Simulation summary

* SrAl₄ in No. 139, temperature: 1000: PET-OMAD, anharmonic (SCPH), on a structure that the potential relaxed and DFT didn't static frequency of the softest supercell mode at 1000 K from SCPH with an MLIP 40 cm^-1, static frequency of the softest cell-doubling mode at 1000 K (SCPH, machine-learned potential) 60 cm^-1, static frequency of the lowest Γ-point optical phonon at 1000 K from SCPH with a machine-learned potential 90 cm^-1, degree of anharmonicity at 1000 K with zero-point vibrations included (SCPH, ML potential) 0.42, equilibrium volume at 1000 K (SCPH, MLIP) 22.99 Å³ per atom, F_vib(1000 K, SCPH, MLIP) -354.8 meV/atom